Simulation summary

compound; system; functional; remark; bond dissociation energy (BDE) at 0 K [eV]
reaction TaF2Cl2(g) → TaF2Cl(g) + Cl(g); -; CCSD(T)//ωB97X-D3(BJ); not checked against measurements; 4.10
GeF3(OH)(g) dissociating to GeF3(g) and OH(g); -; r2SCAN-D4//ωB97X-D3(BJ); not checked against measurements; 4.21
Ta(SiH3)Cl4(g) dissociating to TaCl4(g) and SiH3(g); -; ωB97M-V//ωB97X-D3(BJ); not checked against measurements; 1.85
gas-phase dissociation Ir(C5Me5)(CO)2 → Ir(CO)2 + C5Me5; -; ωB97M-V//ωB97X-D3(BJ); not checked against measurements; 4.07
reaction IrO2F2(g) → IrO2F(g) + F(g); -; B2GP-PLYP-D3(BJ)//ωB97X-D3(BJ); "not checked against measurements; spin-contaminated"; 1.65
the gas-phase dissociation RuCl(CO)3 → Ru(CO)3 + Cl; -; ωB97M-V//ωB97X-D3(BJ); not checked against measurements; 3.67
gas-phase dissociation SiCl3(OiPr) → SiCl2(OiPr) + Cl; -; PBE0-D3(BJ)//ωB97X-D3(BJ); not checked against measurements; 4.70
the gas-phase dissociation AlMe(OH)2 → AlMe(OH) + OH; -; r2SCAN-D4//ωB97X-D3(BJ); not checked against measurements; 5.33
reaction RuH2F2(g) → RuH2F(g) + F(g); -; r2SCAN-D4//ωB97X-D3(BJ); "not checked against measurements; a species has a lower, rearranged form"; 5.10
reaction GeF2(NH2)(g) → GeF(NH2)(g) + F(g); -; B2GP-PLYP-D3(BJ)//ωB97X-D3(BJ); not checked against measurements; 3.11
the gas-phase dissociation [TaCl5]2 → TaCl5 + TaCl5; -; B2GP-PLYP-D3(BJ)//ωB97X-D3(BJ); not checked against measurements; 1.02
gas-phase dissociation RhCp(CO)(py) → RhCp(CO) + pyridine; py: pyridine; r2SCAN-D4//ωB97X-D3(BJ); "not checked against measurements; a ground state's spin is unsure"; 1.63
reaction AsFBr(g) → AsF(g) + Br(g); -; ωB97M-V//ωB97X-D3(BJ); not checked against measurements; 2.67
gas-phase dissociation ZnMe2(py) → ZnMe2 + pyridine; py: pyridine; PBE0-D3(BJ)//ωB97X-D3(BJ); not checked against measurements; 0.37
the gas-phase dissociation FeF3 → FeF2 + F; -; CCSD(T)//ωB97X-D3(BJ); not checked against measurements; 3.74
reaction BiF4(g) → BiF3(g) + F(g); -; CCSD(T)//ωB97X-D3(BJ); not checked against measurements; 0.85
gas-phase dissociation AsH2(NHtBu) → AsH(NHtBu) + H; -; PBE0-D3(BJ)//ωB97X-D3(BJ); not checked against measurements; 2.73
gas-phase dissociation Si(OMe)2(OtBu) → Si(OMe)2 + OtBu; -; r2SCAN-D4//ωB97X-D3(BJ); not checked against measurements; 2.99
the gas-phase dissociation TaF4Cl → TaF3Cl + F; -; CCSD(T)//ωB97X-D3(BJ); not checked against measurements; 5.90
gas-phase dissociation Hdmap → CH3CH(CH2)OH + NMe2; parent molecule: 1-dimethylamino-2-propanol; CCSD(T)//ωB97X-D3(BJ); not checked against measurements; 3.49
the gas-phase dissociation ReBr4 → ReBr3 + Br; -; B2GP-PLYP-D3(BJ)//ωB97X-D3(BJ); not checked against measurements; 2.91
gas-phase dissociation SnMe3(NH2) → SnMe3 + NH2; -; ωB97M-V//ωB97X-D3(BJ); not checked against measurements; 3.31
gas-phase dissociation OPh → Ph + O; parent molecule: phenoxyl radical; PBE0-D3(BJ)//ωB97X-D3(BJ); not checked against measurements; 5.44
the gas-phase dissociation HfCl3(OiPr) → HfCl3 + OiPr; -; PBE0-D3(BJ)//ωB97X-D3(BJ); not checked against measurements; 5.30